{"compound": "bare Ru(0001) versus amorphous SiO2 with 4.1 OH per nm²", "system": "initial uptake of AlCl3 after the inhibitor aniline (100 Pa; a full layer wherever it stays), precursor at 10 Pa", "method": "transition-state theory on rev-vdW-DF2//r2SCAN+rVV10 (no better than guessing on published processes)", "remark": "this method missed its lab check on sticking probabilities; first steps on ideal surfaces, not a film's selectivity; one patch of a glass that a learned potential made; the reference surface relaxed to a lower form; the slab has a lower form; this approach missed its lab check on selectivity; uptake on Ru(0001) may be too high; uptake on SiO2 may be too high", "log10 of the uptake rate on Ru(0001) over that on SiO2 (150 °C)": 0.0, "log10 of the uptake rate on Ru(0001) over that on SiO2 (250 °C)": 0.0, "log10 of the uptake rate on Ru(0001) over that on SiO2 (350 °C)": 0.0}